Computed values

We ran r²SCAN+U on PbCrO<sub>3</sub> (space group Pm-3m) and found that its 2p orbital population per O atom (occupied states) is 4.9 and its centroid of the occupied O 2p PDOS (E<sub>F</sub> = 0) is -3.17 eV.
When RuPd<sub>2</sub>Pt<sub>9</sub> (space group P4/mmm) is calculated with DFT (r2SCAN), the 4d orbital population per Ru atom (occupied states) is 7.0, the centroid of the occupied Ru 4d PDOS (E<sub>F</sub> = 0) is -3.20 eV, the 4d orbital population per Pd atom (occupied states) is 9.2, the centroid of the occupied Pd 4d PDOS (E<sub>F</sub> = 0) is -2.82 eV, the 5d orbital population per Pt atom (occupied states) is 8.9 and the centroid of the occupied Pt 5d PDOS (E<sub>F</sub> = 0) is -3.46 eV.
We ran DFT (r2SCAN) on ZrPtCuIn (space group F-43m) and found that its 4d orbital population per Zr atom (occupied states) is 3.1, its centroid of the occupied Zr 4d PDOS (E<sub>F</sub> = 0) is -2.63 eV, its 5d orbital population per Pt atom (occupied states) is 8.9, its centroid of the occupied Pt 5d PDOS (E<sub>F</sub> = 0) is -3.75 eV, its 3d orbital population per Cu atom (occupied states) is 9.7 and its centroid of the occupied Cu 3d PDOS (E<sub>F</sub> = 0) is -3.07 eV.
When TaNb12Bi3 (space group Pmmm) is calculated with DFT (r2SCAN), the 6p orbital population per Bi atom (occupied states) is 3.3 and the centroid of the occupied Bi 6p PDOS (E<sub>F</sub> = 0) is -4.18 eV.
We ran r²SCAN+rVV10 on Sr<sub>3</sub>PdSn<sub>3</sub>Bi<sub>2</sub> (space group P-62m) and found that its 4d orbital population per Pd atom (occupied states) is 9.4, its centroid of the occupied Pd 4d PDOS (E<sub>F</sub> = 0) is -3.17 eV, its 5s orbital population per Sn atom (occupied states) is 1.6, its centroid of the occupied Sn 5s PDOS (E<sub>F</sub> = 0) is -7.04 eV, its 5p orbital population per Sn atom (occupied states) is 2.9 and its centroid of the occupied Sn 5p PDOS (E<sub>F</sub> = 0) is -2.62 eV.
We ran DFT (r2SCAN) on Pd<sub>3</sub>Bi<sub>2</sub>Se (space group C2/c) and found that its 4p orbital population per Se atom (occupied states) is 4.4 and its centroid of the occupied Se 4p PDOS (E<sub>F</sub> = 0) is -4.28 eV.
We ran DFT (r2SCAN) on La<sub>3</sub>Ni<sub>2</sub>Si<sub>4</sub> (space group C2/m) and found that its 5d orbital population per La atom (occupied states) is 2.2, its centroid of the occupied La 5d PDOS (E<sub>F</sub> = 0) is -2.27 eV, its 4f orbital population per La atom (occupied states) is 0.2, its centroid of the occupied La 4f PDOS (E<sub>F</sub> = 0) is -1.58 eV, its 3d orbital population per Ni atom (occupied states) is 8.9 and its centroid of the occupied Ni 3d PDOS (E<sub>F</sub> = 0) is -1.82 eV.
We ran r²SCAN+U on NiVAsO6 (space group P-31c) and found that its 3d orbital population per Ni atom (occupied states) is 8.2, its occupied Ni 3d band centre relative to the VBM is -2.51 eV, its 3d orbital population per V atom (occupied states) is 2.8, its occupied V 3d band centre relative to the VBM is -3.61 eV, its 4s orbital population per As atom (occupied states) is 0.6 and its occupied As 4s band centre relative to the VBM is -9.31 eV.
We ran DFT (r2SCAN) on AgHgSF (space group Pmma) and found that its 4d orbital population per Ag atom (occupied states) is 9.8, its occupied Ag 4d band centre relative to the VBM is -2.44 eV, its 5d orbital population per Hg atom (occupied states) is 9.9, its occupied Hg 5d band centre relative to the VBM is -6.73 eV, its 3p orbital population per S atom (occupied states) is 4.8 and its occupied S 3p band centre relative to the VBM is -3.53 eV.
We ran DFT (r2SCAN) on Bi<sub>2</sub>CuScS<sub>5</sub> (space group Cmc2<sub>1</sub>) and found that its 3p orbital population per S atom (occupied states) is 4.7 and its occupied S 3p band centre relative to the VBM is -3.15 eV.
When La3ScAl8 (space group P3m1) is calculated with DFT (r2SCAN), the 3p orbital population per Al atom (occupied states) is 2.1 and the centroid of the occupied Al 3p PDOS (E<sub>F</sub> = 0) is -2.88 eV.
We ran r²SCAN+U on BiFePaO<sub>5</sub> (space group C2/c) and found that its 6s orbital population per Bi atom (occupied states) is 1.8, its occupied Bi 6s band centre relative to the VBM is -9.45 eV, its 6p orbital population per Bi atom (occupied states) is 1.3, its occupied Bi 6p band centre relative to the VBM is -4.80 eV, its 3d orbital population per Fe atom (occupied states) is 6.1 and its occupied Fe 3d band centre relative to the VBM is -3.55 eV.
We ran DFT (r2SCAN) on Zr<sub>3</sub>RhPdAuZn<sub>3</sub> (space group P-6) and found that its 5d orbital population per Au atom (occupied states) is 9.6, its centroid of the occupied Au 5d PDOS (E<sub>F</sub> = 0) is -5.31 eV, its 3d orbital population per Zn atom (occupied states) is 9.9 and its centroid of the occupied Zn 3d PDOS (E<sub>F</sub> = 0) is -7.32 eV.
We ran r²SCAN+rVV10 on Ag<sub>8</sub>GeTe<sub>6</sub> (space group P1) and found that its 4d orbital population per Ag atom (occupied states) is 9.9, its occupied Ag 4d band centre relative to the VBM is -4.16 eV, its 4s orbital population per Ge atom (occupied states) is 1.4, its occupied Ge 4s band centre relative to the VBM is -9.62 eV, its 4p orbital population per Ge atom (occupied states) is 2.5 and its 5s orbital population per Te atom (occupied states) is 1.8.
When LaYRhIr (space group F-43m) is calculated with DFT (r2SCAN), the 4d orbital population per Rh atom (occupied states) is 8.4, the centroid of the occupied Rh 4d PDOS (E<sub>F</sub> = 0) is -2.00 eV, the 5d orbital population per Ir atom (occupied states) is 8.0 and the centroid of the occupied Ir 5d PDOS (E<sub>F</sub> = 0) is -2.32 eV.
We ran r²SCAN+rVV10 on La<sub>6</sub>CP<sub>2</sub>Se<sub>3</sub> (space group C2/m) and found that its 5d orbital population per La atom (occupied states) is 1.9, its 4f orbital population per La atom (occupied states) is 0.2, its centroid of the occupied La 4f PDOS (E<sub>F</sub> = 0) is -2.28 eV, its 2p orbital population per C atom (occupied states) is 3.2, its centroid of the occupied C 2p PDOS (E<sub>F</sub> = 0) is -1.33 eV and its 3p orbital population per P atom (occupied states) is 3.8.
When Pt<sub>5</sub>Au<sub>3</sub> (space group Cmmm) is calculated with DFT (r2SCAN), the 5d orbital population per Pt atom (occupied states) is 9.0, the centroid of the occupied Pt 5d PDOS (E<sub>F</sub> = 0) is -2.84 eV, the 5d orbital population per Au atom (occupied states) is 9.7 and the centroid of the occupied Au 5d PDOS (E<sub>F</sub> = 0) is -4.33 eV.
We ran r²SCAN+rVV10 on NaInCl<sub>3</sub> (space group R3) and found that its 5s orbital population per In atom (occupied states) is 1.4, its occupied In 5s band centre relative to the VBM is -3.13 eV, its 5p orbital population per In atom (occupied states) is 1.1, its 3p orbital population per Cl atom (occupied states) is 5.5 and its occupied Cl 3p band centre relative to the VBM is -2.63 eV.
We ran DFT (r2SCAN) on LaIrIn<sub>4</sub> (space group Pmma) and found that its 5s orbital population per In atom (occupied states) is 1.0, its centroid of the occupied In 5s PDOS (E<sub>F</sub> = 0) is -6.35 eV, its 5p orbital population per In atom (occupied states) is 2.0 and its centroid of the occupied In 5p PDOS (E<sub>F</sub> = 0) is -3.72 eV.
When La<sub>3</sub>Mg<sub>3</sub>Ir<sub>2</sub>Au (space group P-62m) is calculated with DFT (r2SCAN), the 5d orbital population per La atom (occupied states) is 2.5, the centroid of the occupied La 5d PDOS (E<sub>F</sub> = 0) is -2.33 eV, the 4f orbital population per La atom (occupied states) is 0.2, the centroid of the occupied La 4f PDOS (E<sub>F</sub> = 0) is -1.79 eV, the 5d orbital population per Ir atom (occupied states) is 8.2 and the centroid of the occupied Ir 5d PDOS (E<sub>F</sub> = 0) is -2.35 eV.
When CuTcO4Br (space group C2/m) is calculated with r²SCAN+U, the 4p orbital population per Br atom (occupied states) is 5.2 and the occupied Br 4p band centre relative to the VBM is -1.90 eV.
When Mg3O(OH)4 (space group P-3m1) is calculated with r²SCAN+rVV10, the 2p orbital population per O atom (occupied states) is 5.3, the occupied O 2p band centre relative to the VBM is -2.47 eV, the 1s orbital population per H atom (occupied states) is 0.3 and the occupied H 1s band centre relative to the VBM is -5.86 eV.
We ran DFT (r2SCAN) on Sr<sub>2</sub>GaNbO<sub>6</sub> (space group Fm-3m) and found that its 2p orbital population per O atom (occupied states) is 5.1 and its occupied O 2p band centre relative to the VBM is -2.12 eV.
When Nb<sub>3</sub>Mo<sub>3</sub>AlSn (space group R3) is calculated with DFT (r2SCAN), the 5s orbital population per Sn atom (occupied states) is 1.2, the centroid of the occupied Sn 5s PDOS (E<sub>F</sub> = 0) is -8.57 eV, the 5p orbital population per Sn atom (occupied states) is 2.8 and the centroid of the occupied Sn 5p PDOS (E<sub>F</sub> = 0) is -3.41 eV.
We ran DFT (r2SCAN) on Ba<sub>2</sub>ZnSn (space group P2<sub>1</sub>/m) and found that its 5p orbital population per Sn atom (occupied states) is 4.3 and its centroid of the occupied Sn 5p PDOS (E<sub>F</sub> = 0) is -1.38 eV.
We ran DFT (r2SCAN) on HfGaAl (space group Cmmm) and found that its 3p orbital population per Al atom (occupied states) is 2.0 and its centroid of the occupied Al 3p PDOS (E<sub>F</sub> = 0) is -3.92 eV.
When LaNi<sub>2</sub>Rh<sub>3</sub> (space group P6/mmm) is calculated with DFT (r2SCAN), the 4d orbital population per Rh atom (occupied states) is 8.3 and the centroid of the occupied Rh 4d PDOS (E<sub>F</sub> = 0) is -2.58 eV.
We ran DFT (r2SCAN) on Ba10SrCa6 (space group C2/m) and found that its 5p orbital population per Ba atom (occupied states) is 6.0 and its centroid of the occupied Ba 5p PDOS (E<sub>F</sub> = 0) is -14.61 eV.
When LaGeBi (space group Cmcm) is calculated with r²SCAN+rVV10, the 4p orbital population per Ge atom (occupied states) is 2.7, the centroid of the occupied Ge 4p PDOS (E<sub>F</sub> = 0) is -2.22 eV, the 6s orbital population per Bi atom (occupied states) is 1.7, the centroid of the occupied Bi 6s PDOS (E<sub>F</sub> = 0) is -10.83 eV, the 6p orbital population per Bi atom (occupied states) is 3.2 and the centroid of the occupied Bi 6p PDOS (E<sub>F</sub> = 0) is -2.60 eV.
When Ca<sub>2</sub>NiZn<sub>2</sub> (space group C2/m) is calculated with DFT (r2SCAN), the 3d orbital population per Ni atom (occupied states) is 9.2, the centroid of the occupied Ni 3d PDOS (E<sub>F</sub> = 0) is -1.57 eV, the 3d orbital population per Zn atom (occupied states) is 10 and the centroid of the occupied Zn 3d PDOS (E<sub>F</sub> = 0) is -7.33 eV.
When CsAu(IO<sub>3</sub>)<sub>4</sub> (space group C2) is calculated with DFT (r2SCAN), the 5p orbital population per Cs atom (occupied states) is 6.0, the occupied Cs 5p band centre relative to the VBM is -5.18 eV, the 5d orbital population per Au atom (occupied states) is 8.8, the occupied Au 5d band centre relative to the VBM is -3.36 eV, the 5p orbital population per I atom (occupied states) is 2.3 and the occupied I 5p band centre relative to the VBM is -4.76 eV.
We ran r²SCAN+rVV10 on C<sub>12</sub>H<sub>14</sub>CuN<sub>4</sub>O<sub>4</sub> (space group Fdd2) and found that its 3d orbital population per Cu atom (occupied states) is 9.3, its occupied Cu 3d band centre relative to the VBM is -2.25 eV, its 2p orbital population per C atom (occupied states) is 2.7, its occupied C 2p band centre relative to the VBM is -5.33 eV, its 2p orbital population per O atom (occupied states) is 4.7 and its occupied O 2p band centre relative to the VBM is -3.49 eV.